Calculated properties

Within RPBE-D3//r2SCAN+rVV10, O₃ at the β-Si₃N₄(0001) surface with Cl and NH densities of 6.0 and 6.0 per nm² (coverage 0.67 per nm², reacted: O3Cl (with Cl from the surface, on Si)) (remark: not checked against measurements; other products may be lower) is found to have an E_ads for reactive adsorption from the gas phase (negative if exothermic) of -0.10 eV.